First-principles data

When HfPt2S4Se2 in P-3m1 is calculated with r2SCAN+rVV10, the theoretical smallest direct gap is 1.240 eV.
We ran DFT (PBEsol) on CaCdO2 in R-3m and found that its bulk modulus is 129 GPa.
We ran DFT-LDA on CuHf3N4 in Pm-3m and found that its volume is 10.8 Å³/atom.
We ran HSE06+D3 on hcp Ar in P63/mmc (at 8 GPa) and found that its change in volume is -44.36 %.